- reaction NO* → N* + O* on N-terminated ε-TaN(10-11): rev-vdW-DF2 N-O distance in the transition state (breaking bond) 1.76 Å, magnitude of the transition state's imaginary frequency (rigid slab) 597 cm-1, net Bader charge on the adsorbate in the transition state -1.75 e, zero-point correction to the forward barrier -0.04 eV
- N2O(ads) → N2(ads) + O(ads) on the Cu(111) surface: rev-vdW-DF2 (remark: the saddle is mainly another motion than the bond's breaking) N-O distance in the transition state (breaking bond) 1.31 Å, magnitude of the transition state's imaginary frequency (rigid slab) 86 cm-1, net Bader charge on the adsorbate in the transition state -0.67 e, zero-point correction to the forward barrier -0.05 eV